According to HSE06 ΔSCF on r²SCAN+rVV10 geometries, a C atom (in C2H5S; bonded to 3 H and C) of reacted EtSH (split into C2H5S (on Si) and H (on O)) on dehydrated amorphous SiO₂ surface exposing strained silicon atoms and bearing 1.4 free OH groups per square nanometer (0.69 nm⁻² coverage) (remark: its lab check passed, but had no case like this; one small patch, and a learned potential made the glass; the surface is metastable, as it has a lower form; other products may be lower) has a core-level C 1s binding energy (from the vacuum level of the adsorbate-free surface, calibrated to one measured line) of 290.00 eV.
According to r2SCAN, an O atom (bonded to 2 In and 1 Zn; 2.46 Å from the defect) at an O vacancy holding one H (charge -1; as H on metal; the missing O was bonded to 2 In and 2 Ga; nearest metals Ga at 2.1 Å, In at 2.4 Å, Ga at 2.4 Å, In at 2.8 Å and In at 3.2 Å) in a-InGaZnO₄ obtained at a quenching rate of 270 K ps⁻¹ (remark: such values missed their lab check; a learned potential made the glass; it may ionize in a larger cell; metals trap two of the electrons, and in HSE06 such forms are almost never as stable as charge +1; includes a lasting rearrangement of the glass) has a quadrupole coupling C_Q of ¹⁷O of 4.56 MHz and a field-gradient asymmetry η of 0.77.
At the r²SCAN-D4/SMD//B3LYP-D4 with no outer waters level, [Co(NH₃)₄(H₂O)₂]²⁺ + NH₃ ⇌ [Co(NH₃)₅(H₂O)]²⁺ + H₂O in water (remark: the same calculation in ωB97M-V/SMD missed its lab check; the method's mean absolute error on like measurements is 8.8 log units) shows a log10 of the binding constant at 25 °C of 3.0.
At the RPBE//rev-vdW-DF2 level, the overall reaction MoCl₄(g) + 2 CH₃CH₂OH(g) → Mo(s) + 2 CH₃CHO(g) + 4 HCl(g) (remark: this method missed its lab check, putting depositions too far uphill) shows an electronic reaction energy of 2.24 eV, a reaction free energy with each gas at 1 bar (200 °C) of -0.15 eV, a reaction free energy with each gas at 1 bar (300 °C) of -0.54 eV and a reaction free energy with each gas at 1 bar (400 °C) of -0.94 eV.
At the HISS level, Fe on Al's site in alpha-Al2O3 [R-3c] (net spin 4 μB at charge -1 and 3 μB at charge -2) (remark: such values missed their lab check) shows a relaxation energy (charge -1, from the geometry of charge -2) of 1.23 eV, a Huang Rhys factor (charge -1, from the geometry of charge -2) of 18, an effective phonon energy (charge -1, along the -1/-2 configuration coordinate) of 57 meV, a relaxation energy (charge -2, from the geometry of charge -1) of 1.20 eV, a Huang Rhys factor (charge -2, from the geometry of charge -1) of 19 and an effective phonon energy (charge -2, along the -1/-2 configuration coordinate) of 54 meV.
At the r²SCAN+rVV10 level, the reaction [C4H10O3P]H* + Hf(OtBu)4 → [C4H10O3P]Hf(OtBu)3* + tBuOH (Hf(OtBu)4 = tetrakis(tert-butoxo)hafnium) at a full inhibitor layer of butylphosphonic acid (bound by BuPO3H2 + OH* → PC4H10O3* + H2O; 3.3 per nm²) on amorphous HfO₂ with 6.7 OH/nm² (in-plane cell area 1.19 nm²) (remark: one patch of a glass that a learned potential made) shows a Bader charge of the reacting H atom at the transition state of 0.65 e and a Bader charge of the reacting Hf atom at the transition state of 2.65 e.
According to harmonic transition-state theory on RPBE//rev-vdW-DF2, *CH₂ → *CH + *H over Ru(10-11) has a log10 of the forward rate constant in s⁻¹ (200 °C) of 11.9, a log10 of the forward rate constant in s⁻¹ (300 °C) of 12.1, a log10 of the forward rate constant in s⁻¹ (400 °C) of 12.2 and a log10 of the backward rate constant in s⁻¹ (300 °C, per site at unit coverages) of 4.3.
At the r²SCAN+rVV10 level, an inhibitor layer of butanal (bound by butanal + H* → C4H9O*) on beta-Si₃N₄ (0001) with 6.0 OH and 6.0 NH groups per nm² (in-plane cell area 1.50 nm²) (remark: this method missed its lab check on layers' densities and losses; the slab has a lower form; this layer may not form) shows a saturation coverage (until sites run out or further molecules gain over 0.5 eV less than the first) of 6.0 molecules per nm².
At the r2SCAN level, the Σ5 (210)[001] symmetric tilt grain boundary in fcc Ir (loading along the GB normal at 0 K, no Poisson relaxation, 30-site bicrystal cell, narrowest dimension 3.9 Å, GB separation 13 Å, cutoff 450 eV, strain from clean bicrystal length L0, σ > 0 in tension) (remark: not fully relaxed; a rearranged structure's, as it has already given way in part) shows a normal stress (at 9% strain) of 15.0 GPa.
According to r²SCAN+rVV10, an isolated slab with 5 metal-atom layers built from bulk P42/nmc ZrO₂ in the (101) orientation (top and bottom surfaces each with 3 NH₃ added per 45 Å², Miller indices of the 3.6 × 3.6 × 5.2 Å cell) (remark: not checked against measurements; it may have no barrier to the lower form; sensitive to the arrangement of H; only metastable; the k-mesh can miss a band edge) has an electron affinity (from the bulk band edge, mean of both faces) of 0.96 eV.